DFT results

PET-OMat-S (machine-learned potential) predicts that the (110) surface of Cu [Fm-3m] (8.9 Å film) has a surface energy σ of 1.71 J/m^2. In experiments on Cu (Fm-3m), the mean surface energy is 1.67 J/m² (near melting point).
r²SCAN predicts that the (001) facet of monoclinic ordered Ge0.5Si0.5O2 [No. 4] (21.4 Å film) has a surface energy σ of 1.73 J/m^2.
LDA predicts that the (110) surface of AlBAs2 [C2/m] (7.0 Å film) (remark: doubtful: it includes the strain energy of another functional's geometry) has a surface energy σ of 1.15 J/m^2.
SevenNet-0 (machine-learned potential) predicts that the (11-20) facet of rhombohedral ZrHf2CN [No. 160] (9.7 Å film) has a surface energy σ of 2.01 J/m^2.